Simulation summary

formula & symmetry & method & computed minimum direct band gap [eV] \\
\hline
KNaBa$_2$Br$_6$ (potassium sodium barium bromide) & R3 & DFT-r2SCAN & 5.167 \\
C20H17N3O3 & P1 & DFT (LDA) & 2.776 \\
SbGa$_3$N$_4$ & Cm & DFT-HSE06 & 2.589 \\
Tl2TeO2F4 & I4/m & DFT-PBEsol & 2.516 \\